First-principles data

the reaction CCO* → C2* + O* on Ir(100) / harmonic transition-state theory on r²SCAN+rVV10//rev-vdW-DF2 (remark: the same calculation in rev-vdW-DF2 missed its lab check on barriers) / log10 k_fwd (s⁻¹) at 200 °C -14.5 / log10 k_fwd (s⁻¹) at 300 °C -9.9 / log10 k_fwd (s⁻¹) at 400 °C -6.6 / log10 of the reverse rate coefficient in s⁻¹ per surface site at 300 °C, for unit coverages of the reacting species -1.1
the reaction CH3F* → CH3* + F* on Rh(100) / harmonic transition-state theory on r²SCAN+rVV10//rev-vdW-DF2 (remark: the same calculation in rev-vdW-DF2 missed its lab check on barriers; a lower path, on which other bonds change too, may exist) / log10 k_fwd (s⁻¹) at 200 °C -0.6 / log10 k_fwd (s⁻¹) at 300 °C 1.8 / log10 k_fwd (s⁻¹) at 400 °C 3.5 / log10 of the reverse rate coefficient in s⁻¹ per surface site at 300 °C, for unit coverages of the reacting species -6.4 / log10 of the reaction probability per incident gas molecule at 300 °C -9.5
the reaction Ru(CH3NC(CH3)NCH2)(Me-amd)* → Ru(Me-amd)* + CH3NC(CH3)NCH2* on Ru(10-15), Me-amd: N,N'-dimethylacetamidinate / harmonic transition-state theory on rev-vdW-DF2 (remark: this method missed its lab check on barriers) / log10 k_fwd (s⁻¹) at 200 °C 11.2 / log10 k_fwd (s⁻¹) at 300 °C 11.5 / log10 k_fwd (s⁻¹) at 400 °C 11.6 / log10 of the reverse rate coefficient in s⁻¹ per surface site at 300 °C, for unit coverages of the reacting species 7.1
reaction Al(C2H5)2(EtCp)* → Al(C2H5)2* + (EtCp)* on Al-terminated NiAl(100) / harmonic transition-state theory on optB88-vdW//rev-vdW-DF2 (remark: the same calculation in rev-vdW-DF2 missed its lab check on barriers; an adsorbate's ring lies on the surface, and has nearly left its metal) / log10 k_fwd (s⁻¹) at 200 °C 6.3 / log10 k_fwd (s⁻¹) at 300 °C 7.6 / log10 k_fwd (s⁻¹) at 400 °C 8.5